Computed values

compound	symmetry	system	functional	remark	energy of formation [eV]
SnGe2SeTe2	Cm	neutral Te-on-Ge antisite defect (TeGe) (site 2 of 2), 24-atom cell, μ_i = μ_i(pure element)	r²SCAN	-	1.28
W2S3Te	P3m1	neutral W-site vacancy (VW) (next to 3 S and 3 Te), 24-atom cell, μ_i = μ_i(pure element)	PBE+D3(BJ)	-	3.31
Ge5SiN8	F-43m	neutral N vacancy (next to 4 Ge), 28-atom cell, from the pure elements	PBEsol	-	2.40
MgCd2STe2	I-4m2	neutral H interstitial defect (H_i), 30-atom cell, μ_i = μ_i(pure element)	optB88-vdW	doubtful: it includes the strain energy of another functional's geometry	1.47
MgCd5S3Se3	Pm	neutral S-site vacancy (VS) (site 3 of 3), 24-atom cell, μ_i = μ_i(pure element)	PBEsol	-	2.75
SnGeSi6	P-42m	neutral Si-on-Ge antisite defect (SiGe), 32-atom cell, μ_i = μ_i(pure element)	PW91	doubtful: it includes the strain energy of another functional's geometry	-0.08
WMo3Se8	Pmm2	neutral Se-on-Mo antisite (site 1 of 3), 24-atom cell, from the pure elements	r²SCAN	doubtful: it includes the strain energy of another functional's geometry	5.64
SnSSe	P63mc	neutral S interstitial, under +1.6% of biaxial strain in the (0001) plane (on the ordered crystal's own axes), 24-atom cell, from the pure elements	MACE-MPA-0+D3(BJ) (machine-learned potential)	-	0.85
ScAlN2	P4/mmm	neutral N-site vacancy (VN) (next to 2 Al and 4 Sc), 32-atom cell, μ_i = μ_i(pure element)	PBE	doubtful: it includes the strain energy of another functional's geometry	3.40
GaAlNP	R3m	neutral Ga-on-P antisite defect (GaP), 28-atom cell, μ_i = μ_i(pure element)	PBE+D4	doubtful: it includes the strain energy of another functional's geometry	2.86
In2Ga5As7	P1	neutral In-on-As antisite (site 2 of 7), 28-atom cell, from the pure elements	r²SCAN	doubtful: it includes the strain energy of another functional's geometry	2.20
rock salt scandium phosphide	Fm-3m	neutral Sc-site vacancy (VSc), supercell of 32 atoms, under scandium-rich conditions	r²SCAN	doubtful: it includes the strain energy of another functional's geometry	6.75
HfPt2Se6	P-3m1	neutral Pt-site vacancy (VPt), 36-atom cell, μ_i = μ_i(pure element)	r2SCAN+rVV10	doubtful: it includes the strain energy of another functional's geometry	3.42
Al7P3As2Sb2	R3m	neutral Sb-site vacancy (VSb) (site 1 of 2), 56-atom cell, μ_i = μ_i(pure element)	PBEsol	doubtful	2.54
magnesium stannide (Mg2Sn)	P-62m	neutral Mg-site vacancy (VMg) (next to 6 Mg and 6 Sn), supercell of 36 atoms, under tin-rich conditions	r²SCAN	-	0.28
pyrargyrite (silver thioantimonite)	-	neutral Sb-site vacancy (VSb), 28-atom cell, μ_i = μ_i(pure element)	PBEsol	-	2.64
Mo2S3Te	P3m1	neutral S-site vacancy (VS) (site 3 of 3), 24-atom cell, μ_i = μ_i(pure element)	MACE-MPA-0 (machine-learned potential)	doubtful: it includes the strain energy of another functional's geometry	2.65
Ca3LaSi8	P-4m2	neutral Ca-site vacancy (VCa) (site 2 of 2), 24-atom cell, μ_i = μ_i(pure element)	PBE	-	2.90
low quartz (silicon dioxide)	-	neutral O-site vacancy (VO), supercell of 27 atoms, under oxygen-rich conditions	PBE+D4	doubtful: it includes the strain energy of another functional's geometry	5.30
Ca3Ag3AsP2	P3	neutral P-site vacancy (VP) (next to 3 Ag and 6 Ca), 27-atom cell, μ_i = μ_i(pure element)	r²SCAN	-	3.71
MnBi2Se4	P-1	neutral Se-site vacancy (VSe) (site 3 of 4), 28-atom cell, μ_i = μ_i(pure element)	SevenNet-0 (machine-learned potential)	not the ground state	1.52
InGa3Sb3As	Amm2	neutral Ga-site vacancy (VGa) (next to 2 As and 2 Sb), 32-atom cell, μ_i = μ_i(pure element)	r2SCAN+D3(BJ)-ATM	-	2.26
In6PAs5	P1	neutral As vacancy (site 2 of 5), 24-atom cell, from the pure elements	PET-OMat-S (machine-learned potential)	-	2.14
Sc3InAl2N6	P4mm	neutral Al-on-In antisite defect (AlIn), 48-atom cell, μ_i = μ_i(pure element)	r²SCAN	-	-3.05